Simulation summary

formula & system & method & remark & result \\
\hline
interfacial carbon impurity on silicon lattice sites, CoSi₂(110) on Si(110) & areal density 1.59 × 10¹⁴ cm⁻² & r²SCAN & another sort of site lies lower; the contact is strongly strained; a lone dopant may differ; an idealized interface; this method failed its lab check & dopant segregation energy (interface minus Si bulk) -0.21 eV; bulk-to-interface segregation energy ΔE_seg (CoSi₂ bulk reference) -2.18 eV; E(impurity in CoSi₂) − E(impurity in Si) 1.97 eV \\
O as an interstitial at the interface of CoSi2(111) on Si(111), type A & 0.65×10¹⁴ per cm² & r²SCAN & the contact is strongly strained; an idealized interface; this method failed its lab check & dopant segregation energy (interface minus Si bulk) -0.60 eV; bulk-to-interface segregation energy ΔE_seg (CoSi₂ bulk reference) -1.87 eV \\
Al in place of Si at the interface of MoSi2(110) on Si(001) & 1.12×10¹⁴ per cm² & r²SCAN & an idealized interface; this method failed its lab check & dopant segregation energy (interface minus Si bulk) -1.48 eV; bulk-to-interface segregation energy ΔE_seg (MoSi₂ bulk reference) -0.38 eV; E(impurity in MoSi₂) − E(impurity in Si) -1.10 eV; electron barrier change due to interface doping, ΦBn(doped) − ΦBn(clean) -0.03 eV \\
B-doped type-A CoSi₂/Si(111) interface (B on Si site) & areal density 0.65 × 10¹⁴ cm⁻² & r²SCAN & another sort of site lies lower; a nearly equal site gives another shift; the contact is strongly strained; the reference site may not be converged; an idealized interface; this method failed its lab check & dopant segregation energy (interface minus Si bulk) -0.40 eV; bulk-to-interface segregation energy ΔE_seg (CoSi₂ bulk reference) -1.14 eV \\
interstitial H at the Er₃Si₅(0001)/Si(111) interface & areal density 1.3 × 10¹⁴ cm⁻² & HSE & an idealized interface; the same calculation in r2SCAN failed its lab check & dopant segregation energy (interface minus Si bulk) -2.67 eV; bulk-to-interface segregation energy ΔE_seg (Er₃Si₅ bulk reference) -0.68 eV; E(impurity in Er₃Si₅) − E(impurity in Si) -1.99 eV \\
substitutional N impurity (Ge or Si site) at the Si₀.₅Ge₀.₅-on-Si(111) interface & areal density 1.95 × 10¹⁴ cm⁻² & HSE & another sort of site lies lower; the alloy is an ordered stand-in & dopant segregation energy (interface minus Si bulk) -0.18 eV; bulk-to-interface segregation energy ΔE_seg (Si₀.₅Ge₀.₅ bulk reference) -0.30 eV; E(impurity in Si₀.₅Ge₀.₅) − E(impurity in Si) 0.13 eV \\
Zr in place of Ti at the interface of C49-TiSi2(010) on Si(001) & 1.69×10¹⁴ per cm² & r²SCAN & the contact is strongly strained; an idealized interface; this method failed its lab check & energy change on moving the dopant from bulk C49-TiSi₂ to the interface -0.48 eV \\
Ga substituting for Si at the SiO₂/4H-SiC(0001) interface & areal density 1.74 × 10¹⁴ cm⁻² & r²SCAN & an idealized interface; this method failed its lab check & dopant energy at the interface minus that in bulk 4H-SiC -0.24 eV \\
Ga- or In-site Be at the In₀.₅Ga₀.₅P-on-GaAs(001) interface & areal density 1.56 × 10¹⁴ cm⁻² & r²SCAN & - & bulk-to-interface segregation energy ΔE_seg (GaAs bulk reference) -0.02 eV; bulk-to-interface segregation energy ΔE_seg (In₀.₅Ga₀.₅P bulk reference) -0.21 eV; ΔE for solute transfer (bulk GaAs → bulk In₀.₅Ga₀.₅P) 0.20 eV \\
Cu_i at the Al₀.₅Ga₀.₅As/GaAs(001) heterointerface & areal density 1.56 × 10¹⁴ cm⁻² & HSE & - & bulk-to-interface segregation energy ΔE_seg (GaAs bulk reference) -0.21 eV; bulk-to-interface segregation energy ΔE_seg (Al₀.₅Ga₀.₅As bulk reference) 0.01 eV; ΔE for solute transfer (bulk GaAs → bulk Al₀.₅Ga₀.₅As) -0.22 eV \\
Ge_Si at the ScSi(010)/Si(001) interface & areal density 1.69 × 10¹⁴ cm⁻² & r²SCAN & an idealized interface; this method failed its lab check & dopant segregation energy (interface minus Si bulk) -0.16 eV; bulk-to-interface segregation energy ΔE_seg (ScSi bulk reference) -0.08 eV; E(impurity in ScSi) − E(impurity in Si) -0.09 eV \\
interstitial H at the Sc₃Si₅(11-20)/Si(001) interface & areal density 1.12 × 10¹⁴ cm⁻² & HSE & an idealized interface; the same calculation in r2SCAN failed its lab check & dopant segregation energy (interface minus Si bulk) -1.85 eV; bulk-to-interface segregation energy ΔE_seg (Sc₃Si₅ bulk reference) -0.16 eV; E(impurity in Sc₃Si₅) − E(impurity in Si) -1.69 eV; electron barrier change due to interface doping, ΦBn(doped) − ΦBn(clean) 0.01 eV \\
Pt substituting for Ti at the C54-TiSi₂(111)/Si(001) interface & areal density 1.12 × 10¹⁴ cm⁻² & r²SCAN & another sort of site lies lower; an idealized interface; this method failed its lab check & energy change on moving the dopant from bulk C54-phase TiSi₂ to the interface -1.63 eV; electron barrier change due to interface doping, ΦBn(doped) − ΦBn(clean) 0.15 eV \\
substitutional Tl on the Ge site at the GaAs/Ge(001) interface & areal density 0.78 × 10¹⁴ cm⁻² & r²SCAN & - & dopant segregation energy (interface minus Ge bulk) -0.59 eV \\
Sn in place of Al, Ga or In at the interface of In0.5Al0.5As on In0.5Ga0.5As(001) & 1.44×10¹⁴ per cm² & r²SCAN & - & bulk-to-interface segregation energy ΔE_seg (In₀.₅Ga₀.₅As bulk reference) 0.05 eV; bulk-to-interface segregation energy ΔE_seg (In₀.₅Al₀.₅As bulk reference) -0.09 eV; ΔE for solute transfer (bulk In₀.₅Ga₀.₅As → bulk In₀.₅Al₀.₅As) 0.14 eV \\
interstitial Na at the Ge/Si₀.₂₅Ge₀.₇₅(001) interface & areal density 0.79 × 10¹⁴ cm⁻² & r²SCAN & the alloy is an ordered stand-in & bulk-to-interface segregation energy ΔE_seg (Si₀.₂₅Ge₀.₇₅ bulk reference) -0.02 eV; dopant segregation energy (interface minus Ge bulk) -0.01 eV \\
F interstitial at the NiSi₀.₅Ge₀.₅(10-1)/Si₀.₅Ge₀.₅(111) interface & areal density 1.88 × 10¹⁴ cm⁻² & HSE & another sort of site lies lower; a lone dopant may differ; an idealized interface; the same calculation in r2SCAN failed its lab check & bulk-to-interface segregation energy ΔE_seg (Si₀.₅Ge₀.₅ bulk reference) -1.40 eV; bulk-to-interface segregation energy ΔE_seg (NiSi₀.₅Ge₀.₅ bulk reference) -2.62 eV; ΔE for solute transfer (bulk Si₀.₅Ge₀.₅ → bulk NiSi₀.₅Ge₀.₅) 1.22 eV; electron barrier change due to interface doping, ΦBn(doped) − ΦBn(clean) 0.30 eV \\
Cu_i at the In₀.₅Al₀.₅As/In₀.₅Ga₀.₅As(001) heterointerface & areal density 0.72 × 10¹⁴ cm⁻² & r²SCAN & - & bulk-to-interface segregation energy ΔE_seg (In₀.₅Ga₀.₅As bulk reference) -0.01 eV; bulk-to-interface segregation energy ΔE_seg (In₀.₅Al₀.₅As bulk reference) -0.03 eV \\
Ge on (110) Si with Zn substitution for either Ge or Si at the interface & areal density 1.59 × 10¹⁴ cm⁻² & r²SCAN & - & dopant segregation energy (interface minus Si bulk) -0.84 eV; dopant segregation energy (interface minus Ge bulk) 0.11 eV; E(impurity in Ge) − E(impurity in Si) -0.94 eV \\
Bi_Si at the MoSi₂(001)/Si(110) interface & areal density 1.59 × 10¹⁴ cm⁻² & HSE & the contact is strongly strained; the reference site may not be converged; an idealized interface; the same calculation in r2SCAN failed its lab check & dopant segregation energy (interface minus Si bulk) -1.15 eV; bulk-to-interface segregation energy ΔE_seg (MoSi₂ bulk reference) -2.80 eV; E(impurity in MoSi₂) − E(impurity in Si) 1.65 eV \\
substitutional S on the N site at the AlN/GaN(0001) interface & areal density 2.85 × 10¹⁴ cm⁻² & HSE & - & bulk-to-interface segregation energy ΔE_seg (GaN bulk reference) 0.00 eV; bulk-to-interface segregation energy ΔE_seg (AlN bulk reference) -0.56 eV; ΔE for solute transfer (bulk GaN → bulk AlN) 0.56 eV \\
Sn_Si at the NiSi(212)/Si(001) interface & areal density 1.69 × 10¹⁴ cm⁻² & HSE & the contact is strongly strained; an idealized interface; the same calculation in r2SCAN failed its lab check & dopant segregation energy (interface minus Si bulk) -0.53 eV; bulk-to-interface segregation energy ΔE_seg (NiSi bulk reference) -0.87 eV; E(impurity in NiSi) − E(impurity in Si) 0.34 eV \\
substitutional Sb on Ge or Si sites at the Si/Si₀.₇₅Ge₀.₂₅(001) heterointerface & areal density 1.66 × 10¹⁴ cm⁻² & r²SCAN & the alloy is an ordered stand-in & bulk-to-interface segregation energy ΔE_seg (Si₀.₇₅Ge₀.₂₅ bulk reference) 0.00 eV; dopant segregation energy (interface minus Si bulk) -0.01 eV; dopant energy in bulk Si relative to bulk Si₀.₇₅Ge₀.₂₅ 0.01 eV \\
Sb_Si at the PtSi(110)/Si(111) interface & areal density 0.65 × 10¹⁴ cm⁻² & r²SCAN & an idealized interface; this method failed its lab check & dopant segregation energy (interface minus Si bulk) -1.06 eV; bulk-to-interface segregation energy ΔE_seg (PtSi bulk reference) -1.60 eV; electron barrier change due to interface doping, ΦBn(doped) − ΦBn(clean) -0.05 eV \\